Relaxed structures from a DFT study of one H2 molecule in amorphous La2Si2O7

They can include metastable forms, forms that only their symmetry keeps from distorting, and reference structures, such as a clean host or a free molecule. Many lattices were held, and may come from another functional. Learned potentials proposed many of the starting structures, and made any amorphous part.

A cell of the film with one added H2 (2 H, 20 La, 70 O and 20 Si atoms), relaxed in r2SCAN+rVV10:
112
Lattice="11.7821 0.0593 0.1088 0.0528 11.2827 -0.2407 0.106 -0.2413 11.6377" pbc="T T T"
O 0.216 0.725 0.184
O 0.799 3.284 0.215
O 10.853 5.449 0.215
O 7.597 8.419 0.329
O 2.419 9.73 0.358
O 2.796 1.437 0.5
O 2.168 6.101 0.569
Si 9.547 4.717 0.817
La 6.299 6.315 0.751
La 10.404 7.966 0.841
Si 3.942 9.28 0.806
O 9.751 10.242 0.936
O 7.229 1.383 1.05
Si 6.152 2.623 1.164
O 8.573 5.88 1.356
O 4.806 10.369 1.624
O 6.551 4.018 1.815
O 3.698 8.035 1.784
Si 3.034 6.553 1.93
O 4.366 5.673 1.984
Si 3.23 1.809 2.054
O 4.905 1.917 2.083
O 9.915 3.747 2.095
O 0.167 8.843 2.121
La 0.317 11.109 2.195
La 0.714 4.445 2.269
O 2.785 3.293 2.457
O 9.618 1.106 2.631
La 8.003 10.578 2.576
O 2.7 0.601 2.989
O 2 6.333 3.121
O 10.758 6.374 3.133
O 11.795 2.392 3.227
Si 10.191 2.481 3.223
La 4.778 4.2 3.675
O 6.569 6.254 3.793
La 8.866 5.397 3.861
O 6.27 8.947 3.969
La 4.367 10.538 3.978
H 4.447 6.965 4.134
O 9.407 9.568 4.071
La 0.277 7.917 4.172
O 6.498 0.46 4.298
H 3.824 7.295 4.373
O 9.546 3.13 4.54
O 2.604 8.968 4.642
O 0.196 10.89 4.56
Si 6.655 7.589 4.716
O 6.749 3.168 4.757
O 4.502 1.773 5.115
Si 6.183 1.739 5.225
O 2.526 3.549 5.242
O 8.27 7.522 5.185
Si 9.098 8.963 5.532
O 4.632 5.055 5.822
O 0.569 6.129 5.792
O 2.295 0.877 5.987
Si 3.172 2.301 5.96
Si 0.863 0.04 6.117
O 5.942 7.346 6.222
Si 2.733 9.003 6.244
O 9.774 5.349 6.269
O 10.431 8.5 6.333
O 8.075 9.671 6.548
La 8.515 3.217 6.705
O 4.047 9.858 6.677
O 1.414 9.954 6.718
O 6.598 1.547 6.77
Si 5.614 5.83 6.802
Si 11.263 5.544 6.907
La 2.475 5.218 6.963
O 2.66 7.661 7.114
O 6.985 5.077 7.207
O 0.155 0.803 7.367
O 9.354 1.202 7.388
O 0.22 4.156 7.391
O 3.584 2.621 7.512
La 8.611 6.718 8.08
La 7.445 -0.048 8.235
O 4.752 5.997 8.175
O 11.056 6.518 8.24
Si 10.58 0.914 8.395
La 2.989 0.386 8.476
La 11.535 8.824 8.519
La 4.652 8.384 8.709
O 9.32 4.491 8.915
O 10.289 10.783 8.896
O 5.174 11.024 8.989
O 7.487 2.597 9.23
O 6.984 8.175 9.26
O 2.222 9.706 9.346
La 5.217 3.766 9.397
O 10.665 1.973 9.601
O 2.281 4.927 9.57
O 1.776 1.708 9.832
La 11.791 4.023 9.845
Si 8.259 3.83 9.943
O 9.441 8.184 9.935
O 2.809 7.428 10.242
O 7.151 4.966 10.328
O 7.812 10.398 10.416
Si 7.981 8.744 10.462
Si 1.928 8.789 10.641
Si 2.964 5.85 10.699
O 0.391 8.36 10.714
O 4.527 5.497 10.86
O 4.895 8.836 11.084
O 5.547 2.462 11.319
O 9.047 3.414 11.348
La 5.59 -0.045 11.433
Si 1.448 1.586 11.405
La 9.688 0.591 11.562

A cell of the film with one added H2 (2 H, 20 La, 70 O and 20 Si atoms), relaxed in r2SCAN+rVV10:
112
Lattice="11.7821 0.0593 0.1088 0.0528 11.2827 -0.2407 0.106 -0.2413 11.6377" pbc="T T T"
O 0.183 0.77 0.184
O 0.776 3.324 0.221
O 10.8 5.481 0.213
O 7.752 8.381 0.331
O 2.409 9.805 0.307
O 2.756 1.473 0.542
La 6.279 6.298 0.573
O 2.167 6.107 0.694
Si 9.514 4.722 0.821
La 10.376 7.968 0.886
Si 3.853 9.271 0.909
O 9.771 10.283 0.952
O 7.204 1.374 1.085
Si 6.102 2.602 1.167
O 8.509 5.854 1.363
O 4.721 10.394 1.681
O 6.462 4.035 1.759
H 6.3 8.417 1.804
O 3.359 8.212 2.013
Si 3.206 1.84 2.092
O 4.88 1.911 2.112
O 9.905 3.771 2.102
O 4.458 5.941 2.054
Si 3.014 6.626 2.054
O 0.139 8.862 2.16
La 0.313 11.13 2.181
La 0.709 4.466 2.293
H 6.017 8.147 2.448
O 2.808 3.352 2.466
O 9.61 1.141 2.646
La 8.031 10.695 2.597
O 2.643 0.652 3.029
O 10.73 6.424 3.124
O 11.786 2.417 3.244
Si 10.184 2.518 3.23
O 2.063 6.233 3.271
La 4.774 4.29 3.667
La 8.832 5.441 3.864
O 6.513 6.229 4.037
La 4.286 10.51 4.039
La 0.334 7.919 4.203
O 9.244 9.741 4.227
O 6.446 0.448 4.298
O 6.053 8.926 4.367
O 9.522 3.162 4.539
O 0.257 10.82 4.539
O 6.703 3.162 4.745
O 2.665 8.845 4.74
Si 6.609 7.561 4.951
O 4.46 1.78 5.111
Si 6.129 1.735 5.212
O 8.266 7.553 5.238
O 2.445 3.5 5.298
Si 9.102 8.975 5.631
O 4.509 5.178 5.795
O 0.476 6.089 5.797
O 2.315 0.805 6.019
Si 3.141 2.265 5.984
Si 0.871 -0.023 6.123
O 9.663 5.333 6.268
O 10.525 8.52 6.252
Si 2.727 8.919 6.338
O 6.036 7.251 6.508
La 8.492 3.16 6.694
O 1.403 9.903 6.742
O 6.55 1.525 6.759
O 8.165 9.495 6.839
O 4.028 9.762 6.823
Si 11.158 5.515 6.904
Si 5.52 5.723 6.895
La 2.372 5.175 6.986
O 2.584 7.593 7.223
O 0.129 0.768 7.333
O 6.82 4.857 7.305
O 9.319 1.119 7.367
O 0.106 4.123 7.39
O 3.577 2.578 7.533
La 8.478 6.665 8.082
O 4.625 5.864 8.247
O 10.934 6.484 8.231
La 7.374 -0.053 8.257
Si 10.56 0.875 8.372
La 2.953 0.326 8.523
La 11.486 8.764 8.515
La 4.598 8.288 8.809
O 9.247 4.416 8.88
O 10.322 10.765 8.928
O 5.123 10.945 9.081
O 7.499 2.437 9.286
O 2.195 9.63 9.334
La 5.161 3.648 9.386
O 6.903 8.023 9.409
O 10.633 1.96 9.556
O 2.122 4.954 9.648
O 1.777 1.709 9.849
O 9.416 8.171 9.828
Si 8.231 3.726 9.93
La 11.696 4.029 9.851
O 7.096 4.847 10.278
O 2.779 7.393 10.343
O 7.781 10.347 10.399
Si 7.995 8.703 10.455
O 0.351 8.347 10.746
Si 1.887 8.766 10.659
Si 2.887 5.8 10.784
O 4.431 5.351 10.891
O 5.505 2.361 11.317
O 9.051 3.399 11.345
O 4.901 8.625 11.296
Si 1.43 1.625 11.421
La 5.576 -0.119 11.503
La 9.692 0.577 11.518

A cell of the film (20 La, 70 O and 20 Si atoms), relaxed in r2SCAN+rVV10:
110
Lattice="11.7821 0.0593 0.1088 0.0528 11.2827 -0.2407 0.106 -0.2413 11.6377" pbc="T T T"
O 0.201 0.733 0.188
O 0.795 3.287 0.223
O 10.836 5.451 0.224
O 2.438 9.78 0.322
O 7.652 8.434 0.386
O 2.78 1.437 0.522
O 2.175 6.116 0.663
La 6.298 6.347 0.695
Si 9.53 4.716 0.822
La 10.409 7.96 0.88
Si 3.903 9.259 0.877
O 7.214 1.38 1.044
O 9.784 10.252 0.962
Si 6.12 2.608 1.146
O 8.552 5.873 1.364
O 4.791 10.366 1.651
O 6.492 4.027 1.759
Si 3.017 6.605 2.038
O 3.48 8.163 1.972
Si 3.223 1.804 2.074
O 4.898 1.9 2.089
O 9.902 3.749 2.099
O 4.421 5.847 2.051
O 0.186 8.834 2.149
La 0.289 11.106 2.192
La 0.716 4.438 2.29
O 2.802 3.304 2.46
O 9.59 1.111 2.643
La 7.985 10.573 2.58
O 2.682 0.602 3.009
O 10.765 6.392 3.143
O 11.777 2.387 3.234
Si 10.172 2.486 3.227
O 2.036 6.256 3.242
La 4.786 4.226 3.654
La 8.87 5.418 3.876
O 6.553 6.209 3.864
O 6.215 8.904 3.976
La 4.327 10.482 3.997
O 9.349 9.616 4.12
La 0.318 7.919 4.209
O 6.469 0.418 4.306
O 9.532 3.142 4.543
O 0.244 10.814 4.554
O 6.718 3.135 4.745
Si 6.624 7.566 4.744
O 2.69 8.831 4.702
O 4.476 1.746 5.115
Si 6.152 1.707 5.219
O 8.247 7.528 5.198
O 2.483 3.505 5.273
Si 9.081 8.959 5.566
O 4.559 5.13 5.772
O 0.546 6.136 5.837
O 2.298 0.824 6.019
Si 3.157 2.265 5.974
Si 0.876 -0.032 6.131
O 9.748 5.345 6.279
O 5.909 7.35 6.252
O 10.438 8.495 6.324
Si 2.766 8.923 6.301
O 8.076 9.616 6.639
La 8.489 3.198 6.693
O 1.423 9.877 6.716
O 6.574 1.52 6.767
Si 5.574 5.817 6.788
O 4.053 9.807 6.752
Si 11.229 5.538 6.932
La 2.443 5.184 6.975
O 6.95 5.053 7.154
O 2.67 7.608 7.206
O 0.137 0.72 7.368
O 9.339 1.182 7.384
O 0.184 4.147 7.409
O 3.588 2.592 7.522
La 8.564 6.692 8.097
O 4.741 5.933 8.185
La 7.421 -0.05 8.258
O 11.005 6.504 8.266
Si 10.562 0.884 8.393
La 2.99 0.344 8.502
La 11.508 8.804 8.535
La 4.636 8.322 8.781
O 9.283 4.46 8.899
O 10.254 10.765 8.911
O 5.153 10.939 9.051
O 7.466 2.557 9.243
O 2.206 9.665 9.336
La 5.171 3.731 9.411
O 6.961 8.101 9.355
O 10.662 1.95 9.591
O 2.229 4.921 9.64
O 1.783 1.692 9.842
Si 8.234 3.801 9.938
La 11.757 4.012 9.86
O 9.437 8.167 9.942
O 7.124 4.94 10.31
O 2.781 7.407 10.3
O 7.803 10.373 10.433
Si 7.992 8.725 10.498
O 0.373 8.37 10.743
Si 1.911 8.784 10.654
Si 2.93 5.83 10.771
O 4.492 5.451 10.893
O 4.915 8.655 11.229
O 5.507 2.396 11.303
O 9.04 3.413 11.343
Si 1.444 1.587 11.415
La 5.582 -0.101 11.479
La 9.683 0.581 11.562
